Computed values

1. clean W(110), reaction [C5H14NSi]* + HfCp(OMe)3 → OMe* + [C5H14NSi]Hf(C5H5)(OMe)2* (HfCp(OMe)3 = (cyclopentadienyl)trimethoxohafnium) at a full inhibitor layer of (dimethylamino)trimethylsilane (bound by SiMe3(NMe2) → SiC5H14N* + ½ H2; 2.0 per nm²), 1.48 nm² surface unit cell, gas-phase pressure of 10 Pa: transition-state theory on rev-vdW-DF2//r²SCAN+rVV10 (remark: not checked against measurements; with estimated vibrations) log10 of the rate constant of the reaction from the adsorbed state in s⁻¹ (250 °C) -15.2
2. the gas-phase dissociative electron attachment e⁻ + InH2(AsH3) → InH2⁻ + AsH3: ωB97M-V//ωB97X-D3(BJ) (remark: not checked against measurements) thermochemical threshold energy at 0 K -1.13 eV
3. Pca2₁ Hf0.5Zr0.5O2 with 18.8% Er on cation sites, compensated by vacancies on 4.69% of O sites, stress-free, one Hf13Zr13Er6O61 SQS, monodomain, 1 = long axis, 3 = polarization direction with fluorite as the nonpolar reference: r²SCAN+rVV10 (remark: not checked against measurements; the polar phase is strongly distorted; a more distorted form of the stress-free polar phase is lower) piezoelectric constant d31 1.9 pm/V, piezoelectric constant d32 -2.2 pm/V, piezoelectric constant d15 1.7 pm/V, piezoelectric constant d24 10.4 pm/V
4. reaction InOCl(g) + e⁻ → InO⁻(g) + Cl(g): B2GP-PLYP-D3(BJ)//ωB97X-D3(BJ) (remark: not checked against measurements) thermochemical threshold energy at 0 K 0.88 eV
5. amorphous Al2O3 surface with an OH density of 7.2 nm⁻², reaction PH2(tBu) → C4H10P* + H* (by P-H scission, with the H going to the surface's O; PH2(tBu) = (tert-butyl)phosphine), 1.11 nm² supercell: r²SCAN+rVV10 (remark: one patch of a glass that a learned potential made; the slab has a lower form) Bader charge of the reacting Al atom at the transition state 2.56 e, Bader charge of the reacting O atom at the transition state -1.57 e, Bader charge of the reacting P atom at the transition state 0.38 e, Bader charge of the reacting H atom at the transition state 0.44 e
6. clean Ru(0001), C atom (bonded to 2 N, and to 3 Ru of the surface) of intact adsorbed 1,3-dimethylimidazol-2-ylidene, at a coverage of 0.99/nm²: RPBE ΔSCF on r²SCAN+rVV10 geometries (remark: its lab check passed, but had no case like this) core-level C 1s binding energy (from the Fermi level, calibrated to one measured line) 285.25 eV
7. cleavage of adsorbed C2H6 into 2 surface-bound CH3 fragments on the Si-terminated (210) facet of HfSi (unit cell with b < c < a): harmonic transition-state theory on RPBE//rev-vdW-DF2 log10 of the forward rate constant in s⁻¹ (200 °C) -17.6, log10 of the forward rate constant in s⁻¹ (300 °C) -12.4, log10 of the forward rate constant in s⁻¹ (400 °C) -8.8, log10 of the backward rate constant in s⁻¹ (300 °C, per site at unit coverages) -1.5, log10 of the reaction probability per collision from the gas (300 °C) -28.2
8. gaseous MoCl4(OH)⁺, singlet, cation of: tetrachloro(hydroxo)molybdenum: ωB97X-D3(BJ) zero-point energy 0.547 eV, lowest harmonic wavenumber 51 cm-1, highest harmonic wavenumber 3772 cm-1
9. amorphous HfO2 with 6.7 OH per nm², WF6 adsorbed, 1.19 nm² cell: transition-state theory on ωB97M-V//r²SCAN+rVV10 (remark: not checked against measurements; includes a rearrangement of the surface; one patch of a glass that a learned potential made) Arrhenius activation energy of molecular desorption (250 °C) 2.34 eV, log10 of the rate constant of molecular desorption in s⁻¹ (150 °C) -10.5, log10 of the rate constant of molecular desorption in s⁻¹ (250 °C) -5.2, log10 of the rate constant of molecular desorption in s⁻¹ (350 °C) -1.6, log10 of the rate constant of molecular desorption in s⁻¹ (450 °C) 1.0
10. hydroxylated w-ZnO(0001) with a bridging OH coverage of 5.6 nm⁻², surface O atom (bonded to Zn, and to W of the adsorbate; 0.5 Å above the adsorbate-free surface's top heavy atom) beside the adsorbed product of the step O-H* + WF6 → O-WF5* + HF, at a coverage of 0.92/nm²: r²SCAN ΔSCF on r²SCAN+rVV10 geometries (remark: its lab check passed, but had no case like this; the slab has an unscreened polarization field; the slab's own field lowers the top's lines by roughly 0.2 eV against the substrate's; the product may have lower forms) initial-state part of the O 1s shift (relative to the substrate's own line) 0.25 eV
11. zinc-blende GaP in F-43m, Ru on Ga's site, net spin 2 μB at charge -1 and 3 μB at charge -2: HISS + one-dimensional multiphonon theory with HSE06 coupling (remark: the spin is unsure; such values missed their lab check badly, and real capture can be far faster) direct multiphonon capture cross-section at 300 K (electron capture at charge -1) 9.6e-19 cm²
12. reaction TiCl3(NCO)(g) + e⁻ → TiCl3⁻(g) + NCO(g): B2GP-PLYP-D3(BJ)//ωB97X-D3(BJ) (remark: not checked against measurements) thermochemical threshold energy at 0 K 2.31 eV
13. an O vacancy near the interface of amorphous HfO2 on amorphous SiO2, 5.5 Å into the amorphous HfO2 from interface 1, total charge 0, reaction: the O vacancy + H2 → 2 H on its cations: r²SCAN + transition-state theory with a kT/h prefactor (remark: one path at one site in one model; not checked against measurements) log10 of the zero-point-corrected reverse rate per second (at 125 °C) -15.2, log10 of the zero-point-corrected reverse rate per second (at 400 °C) -3.5
14. rearranged form of fluorinated β-Ga2O3(010), with terminal F and bridging F, after replacing 1.5 O per nm² by 2 F each, removal of one surface atom as GaF3(g), 1.37 nm² surface cell: HSE06//r²SCAN+rVV10 (remark: not checked against measurements; an upper bound) removal energy (at the easiest site found, with any ligands taken from the surface) 2.42 eV
15. cleavage of CH3 from Si(CH3)2(OC(CF3)(CHC(CF3)(O))) to form Si(CH3)(OC(CF3)(CHC(CF3)(O))) on Ir(111) (reactant and both products adsorbed): harmonic transition-state theory on r²SCAN+rVV10//rev-vdW-DF2 (remark: the same calculation in rev-vdW-DF2 missed its lab check on barriers) log10 of the forward rate constant in s⁻¹ (200 °C) 8.6, log10 of the forward rate constant in s⁻¹ (300 °C) 9.3, log10 of the forward rate constant in s⁻¹ (400 °C) 9.7, log10 of the backward rate constant in s⁻¹ (300 °C, per site at unit coverages) 4.6
16. GeCl2(OH)2(g) dissociating to GeCl2(OH)(g) and OH(g): r²SCAN-D4//ωB97X-D3(BJ) (remark: not checked against measurements) bond dissociation energy at 0 K 4.05 eV
17. gaseous ZnMe(StBu), name: (tert-butanethiolato)(methyl)zinc: ωB97M-V without VV10//ωB97X-D3(BJ) dipole moment 1.62 D
18. gaseous MnCl(CO)⁻, quartet, anion of: carbonylchloromanganese: ωB97X-D3(BJ) (remark: the ion may have a lower form) zero-point energy 0.223 eV, lowest harmonic wavenumber 76 cm-1, highest harmonic wavenumber 1797 cm-1
19. loss of Br⁻ from SiHFClBr on gas-phase electron attachment to leave neutral SiHFCl: r²SCAN-D4//ωB97X-D3(BJ) (remark: not checked against measurements) thermochemical threshold energy at 0 K 0.70 eV
20. the gas-phase dissociative electron attachment e⁻ + CF2Br2 → CFBr2 + F⁻: B2GP-PLYP-D3(BJ)//ωB97X-D3(BJ) (remark: not checked against measurements) thermochemical threshold energy at 0 K 1.37 eV
21. glassy In2O3, In atom (bonded to 5 O; to 6 O without the defect; 3.88 Å from the defect) at an O vacancy (charge +2; the missing O was bonded to 4 In; nearest metals In at 2.1 Å, In at 2.2 Å, In at 2.3 Å, In at 2.7 Å and In at 3.5 Å): LAK on r²SCAN geometries (remark: such values missed their lab check, which had only other elements; a learned potential made the glass; the structure isn't a minimum in HSE06; includes a lasting rearrangement of the glass) quadrupole coupling C_Q of ¹¹⁵In 239 MHz
22. Pca2₁ Hf0.5Zr0.5O2 with 6.25% La on cation sites, compensated by vacancies on 1.56% of O sites, Hf15Zr15La2O63 SQS (one configuration), (111) film strained biaxially by -3%, collective polarization reversal, anions crossing the cation planes, Pbcm-mediated: r²SCAN+rVV10 volume per cation site (at the transition state) 32.63 Å³, calculated band gap (at the transition state) 3.8 eV
23. organosilicate glass (SiCOH) with two methyl groups to three Si (modelled as Si27C18O45H54), one CO molecule, at one cell's bottleneck, centred 2.22 Å from the nearest atom of the undisturbed glass, closest contact C to H 2.38 Å: rev-vdW-DF2 on r²SCAN+rVV10 geometries (remark: not checked against measurements; the glass is a bond-switching model; a lower path may be missing; the top is approximate, as no saddle converged) barrier to permeation (highest point of the easiest path through the glass, relative to the free gas) 0.06 eV, barrier to diffusion (highest point of the easiest path through the glass, relative to the lowest site) 0.34 eV
24. α-cristobalite SiO2(101) with 4.9 single silanols per nm², reaction Mg-O-H* + HfCl4 → Mg-O-HfCl3* + HCl (next cycle's ligand exchange; following O-H* + MgCp2 → O-Mg(C5H5)* + CpH and then O-Mg(C5H5)* + H2O → O-Mg(OH)* + CpH; the grafted Mg is bonded to two O and one OH of the surface), 1.63 nm² cell: r²SCAN+rVV10 (remark: other bonds change too; the reference surface relaxed to a lower form) length of the new Hf-O bond in the product 1.82 Å
25. PH3 on an initially clean (10-10) surface of GaN, adsorbed without dissociation, 1.01/nm²: r²SCAN+rVV10 deformation energy of the surface 0.19 eV, deformation energy of the adsorbate 0.12 eV, interaction energy of the deformed adsorbate and surface -1.35 eV, nonlocal dispersion term of the adsorption energy -0.19 eV, zero-point energy change on adsorption 0.09 eV, highest harmonic wavenumber of the adsorbate 2497 cm-1
26. Zr_Ni in NiAl(110) (Al/Ni-terminated, site depth 2.1 Å): rev-vdW-DF2 height of Zr above the clean surface's top atoms -1.66 Å, displacement of Zr from the lattice site 0.48 Å, distance from Zr to the nearest Ni 2.53 Å, distance from Zr to the nearest Al 2.70 Å, Bader charge of Zr 0.89 e, largest displacement of a host atom 0.63 Å
27. CH3NH(a) → CH2NH(a) + H(a) on the Mo(110) facet: harmonic transition-state theory on optB88-vdW//rev-vdW-DF2 (remark: the same calculation in rev-vdW-DF2 missed its lab check on barriers) log10 of the forward rate constant in s⁻¹ (200 °C) 6.3, log10 of the forward rate constant in s⁻¹ (300 °C) 7.5, log10 of the forward rate constant in s⁻¹ (400 °C) 8.3, log10 of the backward rate constant in s⁻¹ (300 °C, per site at unit coverages) 2.4
28. organosilicate glass (SiCOH) with one methyl group to each Si (modelled as Si22C22O33H66), reaction Si-CH3 + H2O → Si-OH + CH4 of one molecule with one Si-CH3 bond, at one 1.84 Å bond picked as typical, with the attacked Si bonded to 3 O and 1 C, and the leaving C to 3 H and 1 Si at angles of 109°, 111° and 113° to the bond, before the molecule comes: r²SCAN+rVV10 (remark: the glass is a bond-switching model) Bader charge of the attacked Si 3.15 e, Bader charge of the leaving C -0.74 e
29. an extra H atom in amorphous WSi2, in one cell, at the most stable site, with nearby atoms W 1.84, W 1.92, Si 2.27 Å away: r2SCAN meta-GGA (remark: a learned potential made the glass) vibrational frequency of H in the fixed host (lowest of three modes) 549 cm⁻¹, vibrational frequency of H in the fixed host (middle of three modes) 782 cm⁻¹, vibrational frequency of H in the fixed host (highest of three modes) 1486 cm⁻¹
30. Ni(CO)3* → Ni(CO)2* + CO* on Ni/Si-terminated NiSi(111): optB88-vdW//rev-vdW-DF2 (remark: this method puts whole depositions too far uphill) reaction energy (each species adsorbed separately) -0.40 eV
31. amorphous InGaZnO4 of low density (5.24 g/cm³), O atom (bonded to 2 Ga and 1 Zn; 2.78 Å from the defect) at interstitial H (charge -1; as H on metal; nearest metals Zn at 1.7 Å, Zn at 1.8 Å, Ga at 3.3 Å, In at 3.5 Å and In at 3.6 Å): r2SCAN meta-GGA (remark: not checked against measurements; a learned potential made the glass; usually not the lowest form at this charge; includes a lasting rearrangement of the glass; without the cell's charged background, about 0.2 eV higher per unit of positive charge; with the core hole its sign may differ) initial-state O 1s binding-energy shift (relative to its element's mean in the defect-free film) -0.16 eV, initial-state O 1s binding-energy shift (relative to the same atom without the defect) -0.11 eV
32. gaseous SiMe3(OH), name: hydroxytrimethylsilane: ωB97X-D3(BJ) zero-point energy 3.406 eV